Simulation summary

compound	space group	case	method	theoretical E$_{gap}$ [eV]
ordered SnS$_{1.5}$Se$_{0.5}$	P3m1, No. 156	+0.75% shear deformation between [11$\bar{2}$0] and [1$\bar{1}$00]	LDA	0.40